Simulation summary

DFT-r2SCAN run on F_O substitutional defect in the TiN(001)/m-HfO2(010)/TiN(001) heterostructure with 7.5 O/nm² in excess, at interface 1, 1.6 Å away from the last atomic plane of the electrode, bonded to 1×Hf and 1×Ti, 9.4×10¹³ cm⁻² (remark: one site in one model) finished: number of Bader electrons that the electrode gains from the defect = 0.33, length of the F atom's shortest bond, to Ti = 1.98 Å, Bader charge of the F atom = -0.77 e
DFT-HSE06 run on O_i defect in a TiN(001)/a-ZrO2/TiN(001) capacitor stack with an added O areal density of 5.2 nm⁻², 1.7 Å from the outermost atomic plane of the electrode at interface 2, 8.6×10¹³ cm⁻² (remark: one site in one model) finished: number of Bader electrons that the electrode gains from the defect = -1.02, Bader charge of the O atom = -1.21 e
DFT-r2SCAN run on O vacancy in a stack of orthorhombic Hf0.5Zr0.5O2 between TiN(111) electrodes, in Hf0.5Zr0.5O2 (orthorhombic), d = 8.6 Å from the outer electrode plane at interface 2, bonded neighbors 2 Hf + 1 Zr, 6.3x10^13 cm^-2 (remark: one site in one model) finished: number of Bader electrons that the electrode gains from the defect = 0.02, shortest distance across the vacancy, Zr-Hf = 3.48 Å